Calculated properties

ordered W0.5Mo0.5S0.5Te1.5 (space group P3m1, trigonal), +2.4% uniaxial strain along [1-100], other dimensions held by rVV10 => mean NN distance 2.671 angstrom, shortest Te nearest-neighbour distance 2.753 angstrom, longest Te bond length in the first coordination shell 2.787 angstrom
CuAlAsI, sheet, +2.4% biaxial strain in its plane by GGA-PBE => mean NN distance 2.500 angstrom, thickness d from the bottommost to the topmost atom 3.942 angstrom, shortest As nearest-neighbour distance 2.315 angstrom, longest As bond length in the first coordination shell 2.459 angstrom
tetragonal Ruddlesden-Popper Sr3Hf2O7, +2.4% uniaxial strain along [110], other dimensions held by GGA-PBE => mean NN distance 2.211 angstrom, shortest Hf nearest-neighbour distance 2.072 angstrom, longest Hf bond length in the first coordination shell 2.094 angstrom
RuPdPt2Ge4 (space group Pm, monoclinic), on the lattice of RuPdNi2Ge4 by GGA-PBEsol => mean NN distance 2.428 angstrom, ⟨d⟩ from the Pt site to its 6 NNs 2.485 angstrom
AuInTe2 (space group P-6m2), on the lattice of AuGaTe2 by PBE+D3(BJ) (remark: doubtful: the cells may differ in a second way, such as a distortion that only some of them made, so their differences needn't come from the stated change) => mean NN distance 2.750 angstrom, mean first-shell distance at the In site 2.844 angstrom
BSb (boron antimonide), sheet, +1.2% biaxial strain in its plane by GGA-PBE => mean NN distance 2.179 angstrom, thickness d from the bottommost to the topmost atom 0.000 angstrom, shortest B nearest-neighbour distance 2.179 angstrom, longest B bond length in the first coordination shell 2.179 angstrom
PbRu3O8 (space group C2/m, monoclinic), -3% uniaxial strain along [001], other dimensions held by GGA-PBEsol => mean NN distance 1.937 angstrom, shortest O nearest-neighbour distance 1.888 angstrom, longest O bond length in the first coordination shell 2.328 angstrom
FeZn3Ni3Ge (space group P4mm, tetragonal), on the lattice of FeCo3Ni3Ge by GGA-PBEsol => mean NN distance 2.414 angstrom, ⟨d⟩ from the Zn site to its 12 NNs 2.504 angstrom
HfSn3O8 (space group P-4m2, tetragonal), on the lattice of HfZr3O8 by GGA-PBEsol => mean NN distance 2.046 angstrom, ⟨d⟩ from the Sn site to its 4 NNs 2.050 angstrom
Mn2Fe2PdNi11 (space group Amm2), +2% biaxial strain in the (100) plane, other dimensions held by GGA-PBEsol => mean NN distance 2.482 angstrom, shortest Fe nearest-neighbour distance 2.470 angstrom, longest Fe bond length in the first coordination shell 2.598 angstrom
ordered CoGe0.125Si0.875 (space group R3, rhombohedral), +1.8% shear strain between [0001] and [1-100] by GGA-PBEsol => mean NN distance 2.297 angstrom, shortest Ge nearest-neighbour distance 2.336 angstrom, longest Ge bond length in the first coordination shell 2.757 angstrom
CuVSe2 (space group R-3m, rhombohedral), on the lattice of NaVSe2 by GGA-PBEsol => mean NN distance 2.697 angstrom, ⟨d⟩ from the Cu site to its 6 NNs 2.814 angstrom
YTeCl (space group P6_3mc, hexagonal), on the lattice of BiTeCl by PBE+D3(BJ) => mean NN distance 2.881 angstrom, ⟨d⟩ from the Y site to its 6 NNs 2.908 angstrom
Pt7NiGe4Si4 (space group Pm, monoclinic), +1.5% biaxial strain in the (001) plane, other dimensions held by GGA-PBE => mean NN distance 2.452 angstrom, shortest Ge nearest-neighbour distance 2.507 angstrom, longest Ge bond length in the first coordination shell 3.045 angstrom
KLaZrO4 (space group P4/nmm, tetragonal), on the lattice of KLaTiO4 by GGA-PBEsol => mean NN distance 2.101 angstrom, ⟨d⟩ from the Zr site to its 5 NNs 1.979 angstrom
L10 NiFe (space group P4/mmm), -4.5% biaxial strain in the (001) plane, other dimensions held by GGA-PBEsol => mean NN distance 2.355 angstrom, shortest Ni nearest-neighbour distance 2.355 angstrom, longest Ni bond length in the first coordination shell 2.428 angstrom
TaNbC2 (space group R-3m), -2.25% uniaxial strain along [1-100], other dimensions held by GGA-PBEsol => mean NN distance 2.186 angstrom, shortest Nb nearest-neighbour distance 2.198 angstrom, longest Nb bond length in the first coordination shell 2.223 angstrom
CdZnSn2O6 (space group R3), +1% biaxial strain in the (0001) plane, other dimensions held by GGA-PBE => mean NN distance 2.098 angstrom, shortest Cd nearest-neighbour distance 2.247 angstrom, longest Cd bond length in the first coordination shell 2.524 angstrom
Cu3PS2Se2 (space group C2, monoclinic), +4.5% shear strain between [100] and [010] by GGA-PBEsol => mean NN distance 2.204 angstrom, shortest Se nearest-neighbour distance 2.272 angstrom, longest Se bond length in the first coordination shell 2.432 angstrom
MoSeTe, sheet, +2.4% uniaxial strain in its plane, at right angles to a shortest lattice vector, other dimensions held by GGA-PBE => mean NN distance 2.615 angstrom, thickness d from the bottommost to the topmost atom 3.624 angstrom, shortest Mo nearest-neighbour distance 2.557 angstrom, longest Mo bond length in the first coordination shell 2.755 angstrom
Y2MgSnO6 (space group P4/mmm, tetragonal), on the lattice of La2MgSnO6 by GGA-PBEsol => mean NN distance 2.106 angstrom, ⟨d⟩ from the Y site to its 12 NNs 2.829 angstrom
ordered BaZr0.5Ti0.5O3 (space group P4/mmm, tetragonal), +2% uniaxial strain along [110], other dimensions held by GGA-PBE => mean NN distance 2.212 angstrom, shortest Ba nearest-neighbour distance 2.877 angstrom, longest Ba bond length in the first coordination shell 3.003 angstrom
WNbS2Te2 (space group P3m1, trigonal), on the lattice of WVS2Te2 by PBE+D3(BJ) => mean NN distance 2.534 angstrom, ⟨d⟩ from the Nb site to its 3 NNs 2.437 angstrom
RuCoNi2Si8 (space group P4mm, tetragonal), +1% biaxial strain in the (001) plane, other dimensions held by GGA-PBE => mean NN distance 2.355 angstrom, shortest Si nearest-neighbour distance 2.311 angstrom, longest Si bond length in the first coordination shell 3.045 angstrom
LiSbSeTe, sheet by GGA-PBEsol => mean NN distance 2.694 angstrom, thickness d from the bottommost to the topmost atom 9.039 angstrom, unit-cell parameter a 4.173 angstrom, lattice constant b 4.183 angstrom, ⟨d⟩ from the Li site to its 6 NNs 2.961 angstrom
rhombohedral bismuth, -1.5% biaxial strain in the (0001) plane, other dimensions held by r²SCAN => mean NN distance 3.054 angstrom, shortest Bi nearest-neighbour distance 3.054 angstrom, longest Bi bond length in the first coordination shell 3.583 angstrom
In4AlGaAs4Sb2 (space group P3m1, trigonal), -2.4% uniaxial strain along [1-100], other dimensions held by GGA-PBEsol => mean NN distance 2.558 angstrom, shortest In nearest-neighbour distance 2.613 angstrom, longest In bond length in the first coordination shell 2.809 angstrom
TlSe-type thallium indium disulfide, +4.5% shear strain between [001] and [100] by r²SCAN => mean NN distance 2.693 angstrom, shortest S nearest-neighbour distance 2.494 angstrom, longest S bond length in the first coordination shell 2.504 angstrom
B27 titanium monosilicide, +3% biaxial strain in the (010) plane, other dimensions held by GGA-PBEsol => mean NN distance 2.510 angstrom, shortest Ti nearest-neighbour distance 2.598 angstrom, longest Ti bond length in the first coordination shell 2.824 angstrom
ordered GaP0.5As0.5 (space group Pmn2_1, orthorhombic), on the lattice of In2PAs by r²SCAN => mean NN distance 2.562 angstrom, ⟨d⟩ from the Ga site to its 4 NNs 2.601 angstrom
IrSe2 (iridium diselenide) (space group P-3m1, trigonal), +2.4% biaxial strain in the (0001) plane, other dimensions held by PBE+D3(BJ) => mean NN distance 2.511 angstrom, shortest Ir nearest-neighbour distance 2.511 angstrom, longest Ir bond length in the first coordination shell 2.511 angstrom
InB2N3 (space group Cm, monoclinic), +4.5% shear strain between [100] and [010] by GGA-PBE => mean NN distance 1.567 angstrom, shortest B nearest-neighbour distance 1.440 angstrom, longest B bond length in the first coordination shell 1.530 angstrom